Simulation summary

r²SCAN predicts that thallium tantalum selenide (Tl3TaSe4) (I-43m) (remark: signs depend on the cell's orientation) has a frequency-doubling coefficient d14 of 13.2 pm/V. r²SCAN gives ordered Mg0.5Cd0.25Zn0.25S (I-42m) (remark: signs depend on the cell's orientation) a frequency-doubling coefficient d14 of -5.26 pm/V. r²SCAN predicts that monoclinic Cu2S3Si (remark: signs depend on the cell's orientation) has a frequency-doubling coefficient d33 of -97.2 pm/V, a frequency-doubling coefficient d11 of -59.8 pm/V, a frequency-doubling coefficient d32 of -31.0 pm/V, a frequency-doubling coefficient d13 of 20.3 pm/V, a frequency-doubling coefficient d31 of -11.7 pm/V and a frequency-doubling coefficient d12 of -4.97 pm/V. r²SCAN predicts that Al10O19Si2 (Pm) (remark: signs depend on the cell's orientation) has a frequency-doubling coefficient d33 of 0.23 pm/V, a frequency-doubling coefficient d32 of -0.11 pm/V, a frequency-doubling coefficient d13 of -0.09 pm/V, a frequency-doubling coefficient d31 of -0.08 pm/V, a frequency-doubling coefficient d11 of -0.03 pm/V and a frequency-doubling coefficient d12 of -0.01 pm/V. r²SCAN gives Ba2MgSb2 (Cmc2_1) (remark: signs depend on the cell's orientation) a frequency-doubling coefficient d32 of -8.76 pm/V, a frequency-doubling coefficient d33 of 4.32 pm/V and a frequency-doubling coefficient d31 of 4.30 pm/V. r²SCAN predicts that AgInSe4Sn (I-4) (remark: signs depend on the cell's orientation) has a frequency-doubling coefficient d14 of 65.0 pm/V and a frequency-doubling coefficient d31 of -35.1 pm/V. r²SCAN predicts that AsK (P2_12_12_1) (remark: signs depend on the cell's orientation) has a frequency-doubling coefficient d14 of -13.8 pm/V. r²SCAN gives Ca2InAlO5 (Cmc21) (remark: signs depend on the cell's orientation) a frequency-doubling coefficient d32 of 0.87 pm/V, a frequency-doubling coefficient d31 of -0.73 pm/V and a frequency-doubling coefficient d33 of -0.32 pm/V. r²SCAN gives Ag2ZnGeS4 (Pmn21) (remark: signs depend on the cell's orientation) a frequency-doubling coefficient d33 of 28.6 pm/V, a frequency-doubling coefficient d32 of -11.3 pm/V and a frequency-doubling coefficient d31 of -0.73 pm/V. r²SCAN predicts that Al5AuTe8 (P-42m) (remark: signs depend on the cell's orientation) has a frequency-doubling coefficient d14 of -40.9 pm/V. r²SCAN predicts that Y3GaS6 (Cmc21) (remark: signs depend on the cell's orientation) has a frequency-doubling coefficient d33 of -9.89 pm/V, a frequency-doubling coefficient d32 of 7.26 pm/V and a frequency-doubling coefficient d31 of 6.10 pm/V. r²SCAN predicts that Ba5N6Si2 (P2_12_12_1) (remark: signs depend on the cell's orientation) has a frequency-doubling coefficient d14 of -6.72 pm/V.